First-principles data

When B at the coincidence interface of Ir(111) with O-terminated α-quartz SiO2(0001) (one solute atom per 0.83 nm², matched at 13:4 surface cells, rotated by 13.9°, SiO2 strained by -0.4% and -0.4%) is calculated with r²SCAN (remark: not checked against measurements; an idealized interface, with no sites tried inside the SiO2; the partner has distorted; a lower, rearranged form isn't counted), the impurity segregation energy at the preferred site with respect to an interstitial position in bulk Ir (negative = exothermic) is -3.36 eV.
We ran r²SCAN on boron at the Σ9 (114)[1-10] symmetric tilt grain boundary in fcc iridium (area per solute atom of 1.25 nm²) (remark: this method missed its lab check) and found that its impurity segregation energy at the preferred site with respect to an interstitial position in bulk Ir (negative = exothermic) is -1.68 eV.
When C at the coincidence-site interface formed by joining Ir(111) to Ti(0001) (most strongly binding interstitial site, one solute atom every 1.02 nm², supercell of 16:13 surface cells, 13.9° in-plane rotation, 2.7% and 2.7% strain on the Ti side) is calculated with r²SCAN (remark: not checked against measurements; an idealized interface, with no sites tried inside the Ti; the interface's composition is only metastable; a lower structure may exist), the impurity segregation energy, bulk Ir interstitial site as zero (negative = exothermic segregation) is -2.42 eV.
When C at the Ir(111)/TaN(0001) coincidence interface with N-terminated WC-type TaN (one solute atom per 1.02 nm², with TaN strained 2.7% and 2.7% to fit a 16:13 surface-cell match at 13.9° rotation) is calculated with r²SCAN (remark: not checked against measurements; an idealized interface, with no sites tried inside the TaN), the impurity segregation energy at the preferred site with respect to an interstitial position in bulk Ir (negative = exothermic) is -1.46 eV.
We ran GGA-PBEsol on C at the coincidence interface of Ir(111) with β-Si3N4(0001) (one solute atom per 1.60 nm², matched at 25:3 surface cells, rotated by 30°, Si3N4 strained by 3.2% and 3.2%) (remark: not checked against measurements; an idealized interface, with no sites tried inside the Si3N4) and found that its impurity segregation energy at the preferred site with respect to an interstitial position in bulk Ir (negative = exothermic) is -2.50 eV.
We ran r²SCAN on C at the Ir(111)/TiN(111) coincidence interface with N-terminated TiN (most stable interstitial site, solute density one per 1.02 nm², cells matched 16:13 at the surfaces, in-plane twist 13.9°, TiN strains 0.8% and 0.8%) (remark: not checked against measurements; an idealized interface, with no sites tried inside the TiN) and found that its impurity segregation energy, bulk Ir interstitial site as zero (negative = exothermic segregation) is -1.54 eV.
We ran r²SCAN on B at the Ir(111)/3C-SiC(111) coincidence interface with Si-terminated SiC (one solute atom per 0.77 nm², with SiC strained 1.9% and 1.9% to fit a 4:3 surface-cell match at 30° rotation) (remark: not checked against measurements; an idealized interface, with no sites tried inside the SiC) and found that its impurity segregation energy at the preferred site with respect to an interstitial position in bulk Ir (negative = exothermic) is -1.20 eV.